Computed values

| crystal | system | method | remark | transition level below conduction band (0/-2) [eV] |
|---|---|---|---|---|
| O_i in a-InGaZnO4 (quench rate 270 K/ps) | at a site where it rests at charge 0 as a peroxide ion, with O bonded to Ga at 1.98 Å, Ga at 2.12 Å, and O bonded to In at 2.09 Å, In at 2.22 Å | r2SCAN | a learned potential made the glass; not checked against measurements, and a related check on crystals missed; the RPA puts such levels lower in energy; one site in one model | 1.09 |